Within r2SCAN, Li incorporated on the Al sublattice paired with a missing N atom in w-AlN (minimum-energy configuration at every charge state) (remark: not checked against measurements) is found to have a relaxation volume at charge +1, Fermi level at the top of the valence band of 8.2 Å³, a ΔV_rel (q = +1, EF = EC) of 15.0 Å³, a dE_f/dε_∥ ((001) biaxial strain, tension positive, charge state +1, EF = E_VBM) of -113 meV/%, a strain derivative of the defect formation energy for uniaxial stress along [100] (tensile strain positive), charge state +1, EF at the VBM, minimum over defect orientations of -52 meV/% and a maximum strain derivative of the defect formation energy over orientations, uniaxial tension along [100], charge state +1, Fermi level at the VBM of -34 meV/%.